WSeTe (space group Pmmn), two-dimensional crystal, 1 layer thick
functional: LDA
electron affinity: 3.77 eV

KAlS2 (space group C2/c), (001) surface, 10.1 Å film
functional: LDA
electron affinity: 2.50 eV

SrSn$_{2}$As$_{2}$ (11$\bar{2}$0) (space group R$\bar{3}$m), film thickness 4.2 Å
functional: PBEsol
electron affinity: 3.62 eV

HgGa$_{4}$P$_{4}$Se (11$\bar{2}$0) (space group R3m), film thickness 5.8 Å
functional: HISS+SOC
electron affinity: 4.64 eV